DFT results

When near-interface Si dangling bond (back bonds: 2 Si, 1 O) in HfSiO4 on Si(001) (0.7 Å into the Si from interface 1, the upper (001) face of Si against HfSiO4, total charge +1, reaction: Si-H → bare Si + H in a nearby bond) is calculated with r2SCAN + harmonic transition-state theory (remark: one path at one site in one model; only H's modes are counted; no tunnelling; the same calculation in HSE06 missed its lab check), the kinetic isotope effect on the reverse rate, hydrogen over deuterium (at 125 °C) is 1.9 and the kinetic isotope effect on the reverse rate, hydrogen over deuterium (at 400 °C) is 1.6.
When an O vacancy near the interface of Al2O3 on 4H-SiC(0001) (5.4 Å into the amorphous Al2O3 from interface 1, the Si face, (0001), of 4H-SiC against Al2O3, total charge +1, reaction: H in the O vacancy → the vacancy + H on a nearby anion) is calculated with r2SCAN + harmonic transition-state theory (remark: one path at one site in one model; the products have a lower arrangement; only H's modes are counted; no tunnelling; not checked against measurements), the kinetic isotope effect on the reverse rate, hydrogen over deuterium (at 125 °C) is 4.5 and the kinetic isotope effect on the reverse rate, hydrogen over deuterium (at 400 °C) is 2.6.
We ran r2SCAN+rVV10 + harmonic transition-state theory on an O vacancy near the interface of amorphous Al2O3 on SnO(001) (1.7 Å into the amorphous Al2O3 from interface 1, total charge +1, reaction: H in the O vacancy → the vacancy + H on a nearby anion) (remark: one path at one site in one model; the products have a lower arrangement; only H's modes are counted; no tunnelling; not checked against measurements) and found that its kinetic isotope effect on the reverse rate, hydrogen over deuterium (at 125 °C) is 4.0 and its kinetic isotope effect on the reverse rate, hydrogen over deuterium (at 400 °C) is 2.4.
We ran r2SCAN + harmonic transition-state theory on near-interface Si dangling bond (back bonds: 2 Si, 1 O) in Al2O3 on Si(001) (0.6 Å into the Si from interface 1, the upper (001) face of Si against Al2O3, total charge 0, reaction: Si-H + NH3 → Si-NH2 + H2) (remark: one path at one site in one model; the bonds that change differ from those named; the products have a lower arrangement; only H's modes are counted, with one too many at the saddle; no tunnelling; not checked against measurements) and found that its kinetic isotope effect on the reverse rate, hydrogen over deuterium (at 125 °C) is 0.8 and its kinetic isotope effect on the reverse rate, hydrogen over deuterium (at 400 °C) is 1.0.
When an unsaturated bond on a Si atom bonded to three O atoms, close to the interface of SiO2 on Si0.5Ge0.5(001) strained to match Si (3.6 Å into the amorphous SiO2 from interface 2, total charge 0, reaction: Si-H + HF → Si-F + H2) is calculated with r2SCAN + harmonic transition-state theory (remark: one path at one site in one model; only H's modes are counted; no tunnelling; not checked against measurements), the kinetic isotope effect on the reverse rate, hydrogen over deuterium (at 125 °C) is 1.4 and the kinetic isotope effect on the reverse rate, hydrogen over deuterium (at 400 °C) is 1.7.